First-principles data

alpha-V₂O₅, external pressure of 5 GPa by SevenNet-l3i5 (machine-learned potential) → enthalpy relative to the I4/mmm phase -235.5 meV per atom
rutile-type SiO₂, external pressure of 6 GPa by PET-OMAD-S (machine-learned potential) → enthalpy relative to the I4/mmm phase -303.5 meV per atom
Al2Cu (P4/mmm), at 9 GPa by SevenNet-0 (machine-learned potential) → enthalpy relative to the I4/mmm phase 165.9 meV per atom